First-principles data

rhombohedral SrScS₂ [R-3m]; HISS; density of electronic states g(E) within roughly 0.4 eV on either side of the Fermi level 0.345 states/eV per atom
monoclinic ordered Ba₀.₅Sr₀.₅Ga [C2]; LDA; density of electronic states g(E) within roughly 0.4 eV on either side of the Fermi level 0.630 states/eV per atom
hexagonal Cr₂CN [P-6m2]; TPSS; density of electronic states g(E) within roughly 0.4 eV on either side of the Fermi level 0.515 states/eV per atom
rhombohedral Mn₃PO₇ [R3m]; optB88-vdW; density of electronic states g(E) within roughly 0.4 eV on either side of the Fermi level 0.352 states/eV per atom; spin polarization ratio near the Fermi energy 87.37 %; highest spin moment of any atom 3.655 μ_B
triclinic C₈H₆N₂O₂Te₄ [P-1], +1% biaxial strain in the (010) plane; HSE06+D3(BJ); density of electronic states g(E) within roughly 0.4 eV on either side of the Fermi level 0.062 states/eV per atom; E(ε) − E(0) 0.307 meV/atom; average in-plane stress (tensile positive) 0.233 GPa
HfZr3Se6Te2 [P3m1], at 1.5 GPa; r2SCAN-L; density of electronic states g(E) within roughly 0.4 eV on either side of the Fermi level 0.203 states/eV per atom
cubic ZnAs₂ [Pa-3]; SCAN+rVV10; density of electronic states g(E) within roughly 0.4 eV on either side of the Fermi level 0.503 states/eV per atom
orthorhombic WTi₂IrO₈ [Cmm2], +1.5% uniaxial strain along [001]; LAK; density of electronic states g(E) within roughly 0.4 eV on either side of the Fermi level 0.246 states/eV per atom
orthorhombic Ti₅NbRu₆ [Immm]; r2SCAN+SOC; density of electronic states g(E) within roughly 0.4 eV on either side of the Fermi level 0.398 states/eV per atom
rhombohedral Re₃PtS₄Te₄ [R3m]; PBEsol; density of electronic states g(E) within roughly 0.4 eV on either side of the Fermi level 0.389 states/eV per atom
tetragonal Ni₉Al₂Si [P4/mmm], at 4.5 GPa; r²SCAN; density of electronic states g(E) within roughly 0.4 eV on either side of the Fermi level 0.872 states/eV per atom
Ti5TaRu6 [Cmmm], -3% biaxial strain in the (100) plane, other dimensions held; r²SCAN; density of electronic states g(E) within roughly 0.4 eV on either side of the Fermi level 0.372 states/eV per atom; E(ε) − E(0) 51.75 meV/atom; average in-plane stress (tensile positive) -19.46 GPa
orthorhombic Na₂CoSe₂ [Ibam], spins up-up-down; N12; density of electronic states g(E) within roughly 0.4 eV on either side of the Fermi level 0.766 states/eV per atom; spin polarization ratio near the Fermi energy -9.10 %; highest spin moment of any atom 1.863 μ_B
cubic Ag₁₂In₃Bi [Im-3m], -1.2% uniaxial strain along [001]; r²SCAN (remark: doubtful: the k-mesh, or the interpolation on it, may be too coarse); density of electronic states g(E) within roughly 0.4 eV on either side of the Fermi level 0.297 states/eV per atom
orthorhombic Ag₃AlS₄ [Pmm2]; r²SCAN; density of electronic states g(E) within roughly 0.4 eV on either side of the Fermi level 0.635 states/eV per atom; E − E(I-42m ordering) 16.66 meV/atom
monoclinic Fe₃Au₅ [P2/m], on the lattice of Fe3Ir5; HSE06; density of electronic states g(E) within roughly 0.4 eV on either side of the Fermi level 0.405 states/eV per atom; highest spin moment of any atom 3.213 μ_B
hexagonal Fe₃InSn₂ [P6/mmm], at 8 GPa; r²SCAN; density of electronic states g(E) within roughly 0.4 eV on either side of the Fermi level 0.387 states/eV per atom; highest spin moment of any atom 2.255 μ_B
Cr2Pd3Pt3 [Fmmm], no spin; HSE06; density of electronic states g(E) within roughly 0.4 eV on either side of the Fermi level 0.627 states/eV per atom
trigonal Hf₃VS₄Se₄ [P-3m1]; LDA; density of electronic states g(E) within roughly 0.4 eV on either side of the Fermi level 0.372 states/eV per atom; highest spin moment of any atom 0.000 μ_B; spin polarization ratio near the Fermi energy 48.71 %
rhombohedral ordered Hf₀.₇₅Ti₀.₂₅Se₂ [R-3m], at 3 GPa; vdW-DF2; density of electronic states g(E) within roughly 0.4 eV on either side of the Fermi level 0.192 states/eV per atom
orthorhombic VMoIr₁₀ [Imm2]; SG4; density of electronic states g(E) within roughly 0.4 eV on either side of the Fermi level 0.827 states/eV per atom
orthorhombic TiCoRhSi [Cmmm]; r²SCAN; density of electronic states g(E) within roughly 0.4 eV on either side of the Fermi level 0.600 states/eV per atom
Pd2TeSe3 [Pc], +1.5% biaxial strain in the (010) plane, other dimensions held; EV93; density of electronic states g(E) within roughly 0.4 eV on either side of the Fermi level 0.584 states/eV per atom
rhombohedral La₂Fe₁₇ [R-3m]; LDA; density of electronic states g(E) within roughly 0.4 eV on either side of the Fermi level 1.666 states/eV per atom; spin polarization ratio near the Fermi energy 3.15 %; highest spin moment of any atom 1.990 μ_B